DFT results

rev-vdW-DF2 gives the reaction Ti(NH2)Br2* + H* → Ti(NH2)Br* + HBr* on the N/Ti-terminated TiN(100) surface (remark: this method missed its lab check; the saddle is only one stage's, and another may be higher; freeing the products takes more than this barrier; DFT didn't follow the whole path; a reactant or product has no intact minimum) an E_a relative to separately adsorbed reactants of 1.98 eV.
optB88-vdW//rev-vdW-DF2 predicts that the conversion of NH3* and Cl* to NH2* and HCl* on the Si-terminated (210) facet of HfSi (unit cell with b < c < a) (remark: the same calculation in rev-vdW-DF2 missed its lab check; freeing the products takes more than this barrier; a reactant or product has no intact minimum) has an E_a relative to separately adsorbed reactants of 2.07 eV.
r²SCAN+rVV10//rev-vdW-DF2 gives the reaction Rh(acac)(CO)2* + O* → Rh(CO)2* + CH3C(O)2CHC(CH3)O* on Rh(211) (acac: acetylacetonate) (remark: the same calculation in rev-vdW-DF2 missed its lab check; the slab's lower magnetic state isn't used) an E_a relative to separately adsorbed reactants of 1.96 eV.
rev-vdW-DF2 predicts that the reaction Ir(C2H4)2(Cp)* + O* → Ir(cyclo[CCHCHCHCH])(C2H4)2* + OH* on Ir(111) (remark: this method missed its lab check; a lower path, on which other bonds change too, may exist) has an E_a relative to separately adsorbed reactants of 0.64 eV.
rev-vdW-DF2 gives the surface reaction Al(CH3)3I* + TiI3* → Al(CH3)2I* + Ti(CH3)I3* on the Al-terminated γ-TiAl(110) surface (remark: this method missed its lab check; the saddle is only one stage's, and another may be higher; a lower minimum lies just before the saddle; DFT didn't follow the whole path; a reactant or product has no intact minimum) an E_a relative to separately adsorbed reactants of 0.13 eV.
rev-vdW-DF2 gives the reaction MoF5* + SiI3* → MoF4* + SiFI3* on the Si-terminated tetragonal MoSi2(112) surface (remark: this method missed its lab check; only an estimate, as no saddle converged) an E_a relative to separately adsorbed reactants of 2.64 eV.
r²SCAN+rVV10//rev-vdW-DF2 gives the reaction CH3C(O)2CHC(CH2)O* + O* → CH3C(O)2CHC(CH)O* + OH* on Ru(10-15) (remark: the same calculation in rev-vdW-DF2 missed its lab check) an E_a relative to separately adsorbed reactants of 1.96 eV.
rev-vdW-DF2 predicts that the reaction dmap* + H2O* → Hdmap* + OH* on Ni(111) (Hdmap: 1-dimethylamino-2-propanol, dmap: 1-dimethylamino-2-propoxide) (remark: this method missed its lab check) has an E_a relative to separately adsorbed reactants of 0.47 eV.
r²SCAN+rVV10//rev-vdW-DF2 predicts that the reaction Al(N(CH3)2)2* + ScBr3* → Al(N(CH3)2)2Br* + ScBr2* on Al/Sc-terminated Al3Sc(111) (remark: the same calculation in rev-vdW-DF2 missed its lab check; the top lies below the separated reactants or products) has an E_a relative to separately adsorbed reactants of 0.45 eV.
r²SCAN+rVV10//rev-vdW-DF2 gives the reaction MoCl2* + H* → MoCl* + HCl* on the Mo(321) surface (remark: the same calculation in rev-vdW-DF2 missed its lab check; the barrier may be far too high, as the path may not begin at the reactant's lowest pose; probably too high; only an estimate, as no saddle converged) an E_a relative to separately adsorbed reactants of 2.98 eV.
rev-vdW-DF2 gives the reaction H2O* + O* → 2 OH* on Al/Ir-terminated IrAl(110) (remark: this method missed its lab check) an E_a relative to separately adsorbed reactants of 0.34 eV.
r²SCAN+rVV10//rev-vdW-DF2 gives the reaction CH3OH* + Cl* → CH3O* + HCl* on the W(110) surface (remark: the same calculation in rev-vdW-DF2 missed its lab check) an E_a relative to separately adsorbed reactants of 1.58 eV.
r²SCAN+rVV10//rev-vdW-DF2 predicts that the reaction RuH2(PF3)4* + H* → RuH(PF3)4* + H2* on Al-terminated RuAl(100) (remark: the same calculation in rev-vdW-DF2 missed its lab check) has an E_a relative to separately adsorbed reactants of 0.05 eV.
r²SCAN+rVV10//rev-vdW-DF2 predicts that the reaction MoOCl4* + H* → MoOCl3* + HCl* on Si-terminated Mo3Si(110) (remark: the same calculation in rev-vdW-DF2 missed its lab check; the saddle is only one stage's, and another may be higher; DFT didn't follow the whole path) has an E_a relative to separately adsorbed reactants of 1.12 eV.
rev-vdW-DF2 gives the reaction AlH(CH3)2Cl* + CoCl* → Al(CH3)2Cl* + CoHCl* on the Al/Co-terminated CoAl(110) surface (remark: this method missed its lab check; the program warned about an electronic state; the path may rise further; only an estimate, as no saddle converged) an E_a relative to separately adsorbed reactants of 0.71 eV.
r²SCAN+rVV10//rev-vdW-DF2 gives the reaction H2* + Cl* → HCl* + H* on Si/Ti-terminated C54-TiSi2(131) (axes a < b < c) (remark: the same calculation in rev-vdW-DF2 missed its lab check; freeing the products takes more than this barrier; a reactant or product has no intact minimum) an E_a relative to separately adsorbed reactants of 1.61 eV.
RPBE//rev-vdW-DF2 gives the surface reaction TiF4* + AlCl3* ⟶ AlCl3F* + TiF3* on the Al-terminated Al3Ti(110) slab an E_a relative to separately adsorbed reactants of 1.04 eV.
RPBE//rev-vdW-DF2 gives the reaction HCl* + O* → OH* + Cl* on Ni/Si-terminated NiSi(010) (axes b < a < c) an E_a relative to separately adsorbed reactants of 0.03 eV.
optB88-vdW//rev-vdW-DF2 gives the reaction IrCl3* + Si* → IrCl2* + SiCl* on Si-terminated IrSi(011) (axes b < a < c) (remark: the same calculation in rev-vdW-DF2 missed its lab check; a bond is so stretched that an adsorbate may be little more than its pieces; the surface itself rearranges; a lower path, on which other bonds change too, may exist; the path may not begin at the reactant's pose) an E_a relative to separately adsorbed reactants of 0.26 eV.